DFT results

O2 adsorbed on the clean Cu(100) surface, 0.99 intact molecules per nm² by r2SCAN+rVV10 => shortest bond from adsorbate O to surface Cu 1.93 Å, largest change in O-O bond length on adsorption 0.292 Å